Simulation summary

With r²SCAN, we obtain for Hf3RuC2N2 in R-3m a volume per atom of 11.4 Å³ per atom.
With r²SCAN, we obtain for Pb2Zn3Se3Te2 in R3m (at 1 GPa) a volume per atom of 30.0 Å³ per atom.